DFT results

rev-vdW-DF2 run on surface-bound NO on the mixed Hf/N-terminated (100) plane of HfN, simulation cell of 1.03 nm² in the surface plane (remark: the surface itself rearranges; at best metastable in rev-vdW-DF2; a structure isn't fully relaxed; may be far too high, as forms that rebuild the surface were set aside) finished: surface work function at 7.8 adsorbates/nm² = 6.24 eV, Bader net charge per adsorbed species (mean) at 7.8/nm² = -1.50 e
PBEsol on rescaled r2SCAN geometries run on IrSi (Pnma), free-standing [001] nanowire (d = 0.42 nm), modeled as a periodic Ir₃Si₃ cell of 6 atoms (remark: this method missed its lab check on elements' work functions; partly reconstructed from the ideal cut; counted from a Fermi level inside its gap) finished: WF = 4.81 eV
rev-vdW-DF2 run on one Ir atom on free-standing monolayer 1H-TaS2 with O in place of one S of the upper face, where it lands from above, in a periodic sheet of 48 atoms finished: adatom-side work function = 5.83 eV
PBEsol on rescaled r2SCAN geometries run on Al (Fm3̄m), freestanding (100) thin film (t = 1.79 nm), 9 ML thick (remark: this method missed its lab check on elements' work functions) finished: WF = 4.29 eV
rev-vdW-DF2 run on an adlayer of SiH on Cu(111), 0.9 nm² cell finished: surface work function at 8.9 adsorbates/nm² = 4.63 eV, Bader net charge per adsorbed species (mean) at 8.9/nm² = 0.07 e, surface work function at 11.1 adsorbates/nm² = 4.65 eV, Bader net charge per adsorbed species (mean) at 11.1/nm² = 0.07 e, surface work function at 13.3 adsorbates/nm² = 4.53 eV, Bader net charge per adsorbed species (mean) at 13.3/nm² = 0.07 e
rev-vdW-DF2 run on CH₂CHCH₂ on Mo(111), simulation cell of 1.2 nm² in the surface plane (remark: a forced packing, past saturation) finished: surface work function at 6.7 adsorbates/nm² = 4.10 eV, Bader net charge per adsorbed species (mean) at 6.7/nm² = -0.59 e
r2SCAN+rVV10 run on pseudomorphic Ru on Ag(100), 3 monolayers finished: work function (WF) = 4.62 eV, shortest distance between the first layer and substrate Ag atoms = 2.86 Å, q_Bader per atom (first layer) = 0.01 e, unsigned Hirshfeld spin moment per atom in the outermost layer = 1.55 Bohr magnetons, surface-layer d-band centre with respect to the Fermi level = -1.25 eV
rev-vdW-DF2 run on adlayer of atomic N on N-terminated ε-TaN(10-11), simulation cell of 1.12 nm² in the surface plane (remark: the surface itself rearranges; at best metastable in rev-vdW-DF2; a forced packing, past saturation; may be far too high, as forms that rebuild the surface were set aside) finished: surface work function at 12.5 adsorbates/nm² = 5.99 eV, Bader net charge per adsorbed species (mean) at 12.5/nm² = -0.75 e
rev-vdW-DF2 run on SiF adsorbed on Ru/Si-terminated CsCl-type RuSi(110), simulation cell of 0.97 nm² in the surface plane (remark: the surface itself rearranges; at best metastable in rev-vdW-DF2; a forced packing, past saturation) finished: surface work function at 15.4 adsorbates/nm² = 6.99 eV, Bader net charge per adsorbed species (mean) at 15.4/nm² = 0.25 e
PBEsol on rescaled r2SCAN geometries run on Ru (P63/mmc), free-standing 0.62 nm diameter [2-1-10] nanowire, 6 atoms per repeat (remark: this method missed its lab check on elements' work functions) finished: WF = 4.56 eV
rev-vdW-DF2 run on an adlayer of atomic N on Si-terminated C54-TiSi2(111), 1.36 nm² cell (remark: the surface itself rearranges; lies above a mixture of thinner and denser layers in rev-vdW-DF2) finished: surface work function at 6.6 adsorbates/nm² = 4.61 eV, Bader net charge per adsorbed species (mean) at 6.6/nm² = -2.02 e, surface work function at 8.8 adsorbates/nm² = 4.68 eV, Bader net charge per adsorbed species (mean) at 8.8/nm² = -2.05 e, surface work function at 13.2 adsorbates/nm² = 4.78 eV, Bader net charge per adsorbed species (mean) at 13.2/nm² = -2.04 e
rev-vdW-DF2 run on Si-terminated PtSi(011) bearing a N(CH₃)₂ adlayer (axes b < a < c), simulation cell of 1.58 nm² in the surface plane (remark: the surface itself rearranges; a forced packing, past saturation) finished: surface work function at 6.3 adsorbates/nm² = 3.22 eV, Bader net charge per adsorbed species (mean) at 6.3/nm² = -0.75 e, surface work function at 7.6 adsorbates/nm² = 3.14 eV, Bader net charge per adsorbed species (mean) at 7.6/nm² = -0.75 e
rev-vdW-DF2 run on adsorbed PF₃ on the Si-terminated (112) surface of tetragonal MoSi₂, simulation cell of 1.24 nm² in the surface plane finished: surface work function at 0.8 adsorbates/nm² = 4.78 eV, Bader net charge per adsorbed species (mean) at 0.8/nm² = -0.28 e, surface work function at 1.6 adsorbates/nm² = 4.58 eV, Bader net charge per adsorbed species (mean) at 1.6/nm² = -0.22 e, surface work function at 2.4 adsorbates/nm² = 4.58 eV, Bader net charge per adsorbed species (mean) at 2.4/nm² = -0.24 e
RPBE//r2SCAN+rVV10 run on initially bare Ir(111), after adsorbing 7.9 Br per nm², 0.76 nm² cell (remark: r2SCAN+rVV10 missed its lab check on level shifts) finished: work function (WF) = 5.12 eV, work function shift with respect to the unmodified surface = -0.24 eV
DFT (r2SCAN) run on MoP (P-6m2), free-standing 1.75 nm thick (0001) film, 11 atomic layers, both faces Mo-terminated, with 5.5 O atoms/nm² adsorbed in an ordered layer on the top face (remark: this method missed its lab check on elements' work functions) finished: work function Φ averaged over both faces = 4.49 eV
rev-vdW-DF2//r2SCAN+rVV10 run on initially bare CoSi2(111), ending in a Si-Co-Si trilayer, after adsorbing 24.6 F per nm², lateral cell area of 1.10 nm² (remark: a rebuilt layer, which a real surface needn't reach) finished: work function (WF) = 7.03 eV, work function shift with respect to the unmodified surface = 1.73 eV
rev-vdW-DF2 run on an adlayer of chd on Al-terminated RuAl(100), 1.61 nm² cell, chd: 1,3-cyclohexadiene (remark: a forced packing, past saturation) finished: surface work function at 3.1 adsorbates/nm² = 4.07 eV, Bader net charge per adsorbed species (mean) at 3.1/nm² = -1.47 e, surface work function at 4.3 adsorbates/nm² = 4.22 eV, Bader net charge per adsorbed species (mean) at 4.3/nm² = -1.20 e, surface work function at 5.0 adsorbates/nm² = 4.58 eV, Bader net charge per adsorbed species (mean) at 5.0/nm² = -1.28 e
r2SCAN+rVV10 run on Re grown pseudomorphically on Al(100), 2 monolayers finished: work function (WF) = 4.44 eV, shortest distance between the first layer and substrate Al atoms = 2.71 Å, unsigned Hirshfeld spin moment per atom in the outermost layer = 0.00 Bohr magnetons, surface-layer d-band centre with respect to the Fermi level = -0.67 eV
RPBE on rescaled r2SCAN geometries run on Rh (Fm3̄m), freestanding (111) thin film (t = 1.76 nm), 8 atomic layers thick, top surface covered by an ordered fluorine overlayer at 8 atoms nm⁻² (remark: this method missed its lab check on elements' work functions) finished: work function Φ averaged over both faces = 5.77 eV
r2SCAN+rVV10 run on Ti grown pseudomorphically on Al(111), 1 ML film finished: work function (WF) = 4.44 eV, shortest distance between the first layer and substrate Al atoms = 2.77 Å, unsigned Hirshfeld spin moment per atom in the outermost layer = 1.34 Bohr magnetons, surface-layer d-band centre with respect to the Fermi level = 1.24 eV
rev-vdW-DF2 run on an adlayer of Al(CH3) on Al/Ni-terminated NiAl(110), 0.94 nm² cell (remark: the surface itself rearranges) finished: surface work function at 10.7 adsorbates/nm² = 4.24 eV, Bader net charge per adsorbed species (mean) at 10.7/nm² = 0.67 e
rev-vdW-DF2 run on surface-bound CO on the mixed Co/Si-terminated (100) plane of CoSi, simulation cell of 1.17 nm² in the surface plane (remark: a forced packing, past saturation) finished: surface work function at 13.7 adsorbates/nm² = 5.84 eV, Bader net charge per adsorbed species (mean) at 13.7/nm² = -0.34 e, surface work function at 15.4 adsorbates/nm² = 5.91 eV, Bader net charge per adsorbed species (mean) at 15.4/nm² = -0.34 e
rev-vdW-DF2 run on Cl adatom layer on Al₃Sc(111) terminated by both Al and Sc atoms, simulation cell of 1.16 nm² in the surface plane (remark: the surface itself rearranges) finished: surface work function at 11.2 adsorbates/nm² = 5.17 eV, Bader net charge per adsorbed species (mean) at 11.2/nm² = -0.79 e
rev-vdW-DF2 run on adlayer of acac on Sc/Si-terminated ScSi(010) (axes c < a < b), 1.6 nm² cell, acac: acetylacetonate (remark: lies above a mixture of thinner and denser layers in rev-vdW-DF2) finished: surface work function at 1.3 adsorbates/nm² = 2.75 eV, Bader net charge per adsorbed species (mean) at 1.3/nm² = -0.86 e, surface work function at 1.9 adsorbates/nm² = 2.69 eV, Bader net charge per adsorbed species (mean) at 1.9/nm² = -0.83 e
PBEsol on rescaled r2SCAN geometries run on W (Im-3m), free-standing 0.67 nm thick (110) film, 3 atomic layers, with 7 H atoms/nm² adsorbed in an ordered layer on the top face (remark: this method missed its lab check on elements' work functions) finished: work function Φ averaged over both faces = 4.84 eV
r2SCAN+rVV10 run on Cu grown pseudomorphically on Re(0001), 3 monolayers finished: work function (WF) = 4.56 eV, shortest distance between the first layer and substrate Re atoms = 2.66 Å, q_Bader per atom (first layer) = -0.02 e, unsigned Hirshfeld spin moment per atom in the outermost layer = 0.00 Bohr magnetons, surface-layer d-band centre with respect to the Fermi level = -2.28 eV
rev-vdW-DF2 run on surface-bound CN on the mixed Al/Rh-terminated (110) plane of RhAl, simulation cell of 1.01 nm² in the surface plane (remark: the surface itself rearranges; lies above a mixture of thinner and denser layers in rev-vdW-DF2; may be far too high, as forms that rebuild the surface were set aside) finished: surface work function at 9.9 adsorbates/nm² = 8.56 eV, Bader net charge per adsorbed species (mean) at 9.9/nm² = -0.75 e
rev-vdW-DF2 run on F adatom layer on NiSi(111) terminated by both Ni and Si atoms, simulation cell of 1.16 nm² in the surface plane finished: surface work function at 7.8 adsorbates/nm² = 6.53 eV, Bader net charge per adsorbed species (mean) at 7.8/nm² = -0.84 e, surface work function at 10.4 adsorbates/nm² = 7.16 eV, Bader net charge per adsorbed species (mean) at 10.4/nm² = -0.83 e
PBEsol on rescaled r2SCAN geometries run on TiN (Fm3̄m), freestanding (100) thin film (t = 1.91 nm), 9 ML thick (remark: this method missed its lab check on elements' work functions) finished: WF = 2.99 eV
r2SCAN+rVV10 run on pseudomorphic Co on Pd(111), 1 monolayer (remark: the program warned about an electronic state; the slab's magnetism may be an artefact) finished: work function (WF) = 4.70 eV, shortest distance between the first layer and substrate Pd atoms = 2.54 Å, q_Bader per atom (first layer) = 0.20 e, unsigned Hirshfeld spin moment per atom in the outermost layer = 2.16 Bohr magnetons, surface-layer d-band centre with respect to the Fermi level = -1.66 eV
DFT (r2SCAN) run on NiSi₂ (Fm3̄m), freestanding (110) thin film (t = 3.05 nm), 16 ML thick (remark: this method missed its lab check on elements' work functions) finished: WF = 4.63 eV
rev-vdW-DF2 run on an adlayer of CN on Si-terminated NbSi2(10-12), 1.53 nm² cell (remark: the surface itself rearranges) finished: surface work function at 10.4 adsorbates/nm² = 7.34 eV, Bader net charge per adsorbed species (mean) at 10.4/nm² = -1.66 e